Calculations on AgMg2Pd [#225] with DFT-r2SCAN yield a real part ε_1 of the complex permittivity for 633 nm light of -12 and an imaginary dielectric function ε_2(633 nm) of 2.8.

Calculations on IrLaNi2 [#160] with DFT-r2SCAN yield a real part ε_1 of the complex permittivity for 633 nm light of -1.8 and an imaginary dielectric function ε_2(633 nm) of 20.

With DFT-r2SCAN, we obtain for C2SiTi4 [#63] a real part ε_1 of the complex permittivity for 633 nm light of 9.9 and an imaginary dielectric function ε_2(633 nm) of 16.

Calculations on Co2FeAl [P4/mmm] with DFT-r2SCAN yield a real part ε_1 of the complex permittivity for 633 nm light of 4.2 and an imaginary dielectric function ε_2(633 nm) of 28.

With DFT-r2SCAN, we obtain for AlPt2Y2 [#71] a real part ε_1 of the complex permittivity for 633 nm light of -4.7 and an imaginary dielectric function ε_2(633 nm) of 14.

Calculations on MnSn [#191] with DFT-r2SCAN yield a real part ε_1 of the complex permittivity for 633 nm light of -0.87 and an imaginary dielectric function ε_2(633 nm) of 21.

With DFT-r2SCAN, we obtain for HfP4Sc2Zr [#10] a real part ε_1 of the complex permittivity for 633 nm light of 5.2 and an imaginary dielectric function ε_2(633 nm) of 7.9.

With DFT-r2SCAN, we obtain for NbPdTi [#129] a real part ε_1 of the complex permittivity for 633 nm light of -2.5 and an imaginary dielectric function ε_2(633 nm) of 27.

Calculations on FeMn6Pt [#123] with DFT-r2SCAN yield a real part ε_1 of the complex permittivity for 633 nm light of 3.9 and an imaginary dielectric function ε_2(633 nm) of 21.

With r²SCAN+rVV10, we obtain for Se3SnTe2Y6 [#12] a real part ε_1 of the complex permittivity for 633 nm light of 2.2 and an imaginary dielectric function ε_2(633 nm) of 7.2.

Calculations on Be2EuP2 [#164] with DFT-r2SCAN yield a real part ε_1 of the complex permittivity for 633 nm light of 12 and an imaginary dielectric function ε_2(633 nm) of 2.2.

With DFT-r2SCAN, we obtain for Sr4Zn3In [I4/mmm] a real part ε_1 of the complex permittivity for 633 nm light of -7.3 and an imaginary dielectric function ε_2(633 nm) of 13.

With DFT-r2SCAN, we obtain for Au4Sc5Zn [#123] a real part ε_1 of the complex permittivity for 633 nm light of -2.5 and an imaginary dielectric function ε_2(633 nm) of 7.6.

With DFT-r2SCAN, we obtain for Al2C2Hf3Nb [#156] a real part ε_1 of the complex permittivity for 633 nm light of 3.9 and an imaginary dielectric function ε_2(633 nm) of 16.

Calculations on Pt2NiAl [Cmmm] with DFT-r2SCAN yield a real part ε_1 of the complex permittivity for 633 nm light of -3.1 and an imaginary dielectric function ε_2(633 nm) of 23.

Calculations on AgSr2Zn5 [#63] with DFT-r2SCAN yield a real part ε_1 of the complex permittivity for 633 nm light of -13 and an imaginary dielectric function ε_2(633 nm) of 15.